Simulation summary

Q: What does r²SCAN+rVV10 give for C9H13NO6 [P21]?
A: The E$_{form}$ is -0.48 eV atom⁻¹.

Q: What does r²SCAN+U give for quadruple perovskite DyCu₃Fe₄O₁₂?
A: The nearest-neighbour bond length d(Cu–O) is 1.87 Å, the nearest-neighbour bond length d(Fe–O) is 1.99 Å and the nearest-neighbour bond length d(Dy–O) is 2.57 Å.

Task: estimate the r²SCAN+U result for NiP2O7 [R-3].
Answer: V$_{zz}$(Ni) -0.95 ×10²¹ V/m², η$_Q$(Ni) 0.00, Ni quadrupolar coupling constant C$_Q$ (absolute value) 3.72 MHz, highest zero-field quadrupole resonance frequency of the Ni nuclei 1.86 MHz, V$_{zz}$(P) 5.06 ×10²¹ V/m² and η$_Q$(P) 0.00

Task: estimate the r²SCAN+U result for Cr1 Cs2 F6 In1 [Fm-3m].
Answer: n(Cs 5p) per atom summed over filled states 5.9, occupied Cs 5p band center relative to the valence band maximum -7.18 eV, n(In 5s) per atom summed over filled states 1.8, occupied In 5s band center relative to the valence band maximum -1.23 eV, n(In 5p) per atom summed over filled states 0.5 and occupied In 5p band center relative to the valence band maximum -5.25 eV

Task: estimate the r²SCAN + spin-orbit coupling result for C$_{16}$H$_{13}$N$_3$O$_5$S [P-1].
Answer: r2SCAN gap with SOC 2.37 eV

Q: What does r²SCAN+rVV10 give for Ca2 Se6 Tl3 U1 [C2/m]?
A: The electron effective mass m* is 5.60 m₀.

Q: What does DFT (r2SCAN) give for magnesium orthogermanate [Imma]?
A: The n-type DOS effective mass is 0.34 m₀, the effective density of states in the conduction band at room temperature is 5e+18 per cm³, the spacing of the two lowest CBs is 1.59 eV, the effective mass of holes is 4.1 m₀, the m$_h$* (DOS) is 7.5 m₀ and the effective DOS N$_v$ (T = 300 K) is 5.2e+20 per cm³.

Task: estimate the DFT (r2SCAN) result for Gd5Pt3 [P63/mcm].
Answer: magnetic moment per atom 4.75 μ_B/atom

Q: What does hybrid DFT (HSE06) give for Eu1 Lu2 O4 [Pnma]?
A: The calculated minimum direct band gap is 2.06 eV.

Task: estimate the DFT (r2SCAN) result for Ba1 Mg2 Pb2 [P4/nmm].
Answer: optical dielectric constant (real part, 633 nm) 10 and imaginary permittivity ε″ at 633 nm 18

Q: What does DFT (r2SCAN) give for ZrMnNiSi2 [I-4m2]?
A: The n(Si 3p) per atom summed over filled states is 3.1 and the normalized first moment of the occupied Si 3p projected density of states about E$_F$ is -4.06 eV.

Q: What does DFT (r2SCAN) give for Al3 Cu1 Pd12 [P4/mmm]?
A: The E$_{form}$ is -0.46 eV atom⁻¹.

Task: estimate the DFT (r2SCAN) result for HfRhZn3 [P21/m].
Answer: n(Hf 5d) per atom summed over filled states 3.3, normalized first moment of the occupied Hf 5d projected density of states about E$_F$ -2.55 eV, n(Rh 4d) per atom summed over filled states 8.6, normalized first moment of the occupied Rh 4d projected density of states about E$_F$ -2.74 eV, n(Zn 3d) per atom summed over filled states 9.9 and normalized first moment of the occupied Zn 3d projected density of states about E$_F$ -7.73 eV

Q: What does DFT (r2SCAN) give for Mg1 Pd2 Si1 [Cmcm]?
A: The nearest-neighbour bond length d(Pd–Si) is 2.44 Å and the nearest-neighbour bond length d(Mg–Pd) is 2.82 Å.

Task: estimate the DFT (r2SCAN) result for Rb3Ca2PuO6 [C2/m].
Answer: size of the spin moment per plutonium atom with spin-orbit interaction included 2.59 Bohr magnetons

Task: estimate the DFT (r2SCAN) result for Ca2 Ga2 Mg2 Sr1 [R-3m].
Answer: ε″ (interband, 0.5 eV) 23, ε″ (interband, 0.75 eV) 16, ε″ (interband, 1 eV) 19, ε″ (interband, 1.25 eV) 23, ε″ (interband, 1.5 eV) 25 and ε″ (interband, 2 eV) 18

Q: What does DFT (r2SCAN) give for Cd1 O4 Rb2 Zn2 [C2/m]?
A: The E$_{form}$ is -1.45 eV atom⁻¹.

Task: estimate the DFT (r2SCAN) result for As1 Sc3 [Cmcm].
Answer: log-log slope of magnetic moment versus volume 1.22 and hydrostatic bulk modulus 75.7 GPa

Q: What does DFT (r2SCAN) give for Ag5 Au1 [Amm2]?
A: The absorptive part ε$_2$ of the interband dielectric function averaged from 800 to 2500 nm is 9.7.

Q: What does DFT (r2SCAN) give for Ge5 Sr3 [P-62m]?
A: The unscreened plasma frequency is 2.69 eV, the Fermi velocity v$_F$ (rms) is 4.62 ×10⁵ m/s, the ρ$_{0λ}$ product is 33.7 ×10⁻¹⁶ Ω m², the minimum plasma frequency is 2.52 eV, the maximum plasma energy ħω_p is 3.00 eV and the best-axis ρλ is 26.1 ×10⁻¹⁶ Ω m².

Task: estimate the DFT (r2SCAN) result for LuTa3O9 [P21/m].
Answer: electron effective mass m* 1.30 m₀

Q: What does DFT (r2SCAN) give for B1 Rh3 Sn1 [I4/mcm]?
A: The average net Bader charge per Rh atom is -0.31 e, the average net Bader charge per Sn atom is 0.86 e and the average net Bader charge per B atom is 0.06 e.

Q: What does r²SCAN+U give for B4 Ce1 Cl1 H2 O8 [Cc]?
A: The band-gap shift per unit pressure is -1.2 meV/GPa, the calculated bandgap volume deformation potential α$_V$ is 0.10 eV, the calculated slope of the minimum direct gap vs. ln(V/V$_0$) is 0.11 eV, the log-log slope of magnetic moment versus volume is 0.02 and the hydrostatic bulk modulus is 79.5 GPa.

Task: estimate the r²SCAN + spin-orbit coupling result for C8H6N6O5 [P-1].
Answer: spin-orbit-induced spin splitting in the valence band 0.00 meV, linear-in-k valence-band spin-splitting parameter 0.00 eV Å, conduction band spin-splitting energy 0.00 meV and conduction-band spin-splitting constant α 0.00 eV Å

Task: estimate the r²SCAN+rVV10 result for Bi1 Np1 Rb2 Se4 [P2/m].
Answer: size of the spin moment per neptunium atom with spin-orbit interaction included 3.59 Bohr magnetons

Task: estimate the r²SCAN+rVV10 shifted to the HSE06 gap result for Am1 I8 Sn3 [P3m1].
Answer: refractive index at 589 nm (E ⊥ c) 2.59 and refractive index for 589 nm light polarised parallel to the c-axis 2.53

Task: estimate the r²SCAN+U result for Rb2UOCl5 [I4mm].
Answer: E$_{form}$ -2.31 eV atom⁻¹

Task: estimate the DFT (r2SCAN) result for magnesium silicide [P4/nmm].
Answer: average net Bader charge per Mg atom 1.53 e and average net Bader charge per Si atom -3.07 e

Q: What does DFT (r2SCAN) give for the 99Ru Mössbauer spectrum of Ru2 Sb2 Y1 [I4/mmm]?
A: The δ$_{IS}$ (Ru, rel. to Ru metal) is -0.68 mm/s, the nuclear quadrupole coupling constant of ruthenium is -0.09 mm/s, the V$_{zz}$(Ru) is -1.18 ×10²¹ V/m² and the η$_Q$(Ru) is 0.00.

Q: What does DFT (r2SCAN) give for Ag2 Au1 Sn2 [P-1]?
A: The ε″ (interband, 3 eV) is 11 and the ε″ (interband, 5 eV) is 4.8.

Task: estimate the r²SCAN+rVV10 shifted to the HSE06 gap result for Cl4 Cs2 Na1 Tl1 [P2/m].
Answer: refractive index n for 589 nm light polarised almost normal to the a–b plane 1.75, refractive index n$_b$ at 589 nm 1.75 and index of refraction at 9° to the a-axis for a wavelength of 589 nm 1.76

Task: estimate the DFT (r2SCAN) result for Mg2 Sc2 Tc1 [I4/mmm].
Answer: V$_{zz}$(Sc) 1.98 ×10²¹ V/m², η$_Q$(Sc) 0.00, Sc quadrupolar coupling constant C$_Q$ (absolute value) 10.6 MHz, highest zero-field quadrupole resonance frequency of the Sc nuclei 2.26 MHz, V$_{zz}$(Mg) -0.32 ×10²¹ V/m² and η$_Q$(Mg) 0.00